Computed values

## Sc5Ag4Si (P4/mmm)
DFT (r2SCAN) results
volume: 20 Å³/atom